Simulation summary

Zr6Si2O15F (P1), close pair | r²SCAN | minimum F–F separation 2.327 Å
Hf9Zr3N5F (P1, no. 1), far pair | r²SCAN | minimum F–F separation 6.114 Å